When AlInO3 (No. 194) (under uniaxial strain of -0.5% in the [0001] direction) is calculated with PBEsol (remark: without LO-TO splitting), the highest optical phonon frequency at Γ is 769 1/cm. In experiments on unstrained Au3Sb4Y3 (I-43d), the density is 9.35 g/cm³ (directly measured density). We ran r2SCAN on Au3Sb4Y3 (No. 220) (+2.4% biaxial strain parallel to (001)) and found that its ρ is 8.928 g/cm3, its average nearest-neighbour interatomic distance is 2.868 Å, its shortest bond length from Sb to its first coordination sphere is 2.785 Å, its maximum distance from Sb to its first-shell neighbors is 2.827 Å and its (001) out-of-plane strain is -1.855 %. When C3Ta2Ti (No. 164) is calculated with PBEsol (remark: doubtful: it includes the strain energy of another functional's geometry), the ΔEf is -0.8 eV/atom. When Hg2Zn5S6Te (R3m) (-1% biaxial strain in the (0001) plane) is calculated with PBEsol, the average volume per atom is 22 Å^3/atom. We ran PBE on Co3O4 (Fd-3m) (-4.5% biaxial strain in the (001) plane, other dimensions held) and found that its magnetic moment is 0.0 μB per atom. We ran HSE06@PBE on gahnite (zinc aluminate) ((001) biaxial strain, ε∥ = +3%, ε⊥ = 0) and found that its theoretical Eg is 5.2 eV. When NiSi2 (Fm-3m) (+2.25% shear strain between [001] and [110]) is calculated with LDA (remark: without LO-TO splitting), the highest optical phonon frequency at Γ is 344 1/cm. When AgMg2Sn2 (No. 141) is calculated with revTPSS (remark: doubtful: it includes the strain energy of another functional's geometry), the ΔEf is -0.1 eV/atom. We ran MACE-MPA-0 (machine-learned potential) on SnSiGeO6 (P1) (+2.4% biaxial strain in the (010) plane) and found that its energy relative to the unstrained structure is 3.271 meV atom⁻¹ and its direction-averaged in-plane stress σip (positive for tension) is 1.411 GPa. When WP2 (tungsten diphosphide) (No. 12) (under uniaxial strain of -2.4% in the [001] direction) is calculated with LDA, the DOS within ~0.2 eV of EF is 0.293 states/eV per atom, the energy relative to the unstrained structure is 8.371 meV atom⁻¹ and the uniaxial stress σ (positive in tension) is -7.337 GPa. We ran LAK on AlBGaN3 (No. 156) and found that its theoretical Eg (direct) is 3.711 eV. When HfO6RuSr2 (No. 87) is calculated with PBEsol, the DOS within ~0.2 eV of EF is 0.268 states/eV per atom, the spin polarization P close to the Fermi level is -93.33 % and the largest single-site spin moment (m_max) is 1.384 Bohr magnetons.